Simulation summary

[r²SCAN + T-matrix and Boltzmann transport] 4H-SiC, substitutional Mg impurity at the C site (Mg_C), 4H host, 1×10²⁰ cm⁻³ of uncharged defects, Mg shifted off the k-type C site, akin to an interstitial next to a vacancy, orientation-averaged (remark: this method missed its lab check): lattice thermal conductivity at 300 K with a boundary scattering length of 20 nm = 20.0 W/(m·K), lattice thermal conductivity at 300 K with a boundary scattering length of 100 nm = 37.4 W/(m·K), lattice thermal conductivity at 300 K with a boundary scattering length of 1000 nm = 69.2 W/(m·K)
[r²SCAN + T-matrix and Boltzmann transport] wurtzite AlN [P6_3mc], substitutional Y impurity at the Al site (Y_Al), isotropic average, with 1e20 neutral defects per cm³ (remark: this method missed its lab check): lattice thermal conductivity at 300 K with defect scattering from the mass difference only = 165 W/(m·K), lattice thermal conductivity at 300 K with defect scattering from force-constant changes only = 181 W/(m·K)
[PBEsol (partly with r²SCAN force constants) + T-matrix and Boltzmann transport] beta-Ga2O3, substitutional P impurity at the O site (P_O), threefold-coordinated O site with two tetrahedral Ga neighbors, +1 charge state, P displaced off-site, free-carrier scattering neglected, defect concentration 1×10²⁰ cm⁻³, directionally averaged (remark: the same calculation in r2SCAN missed its lab check on dopants that give free carriers; the defect's scattering is probably a little low): lattice thermal conductivity at 300 K with defect scattering from force-constant changes only = 13.6 W/(m·K)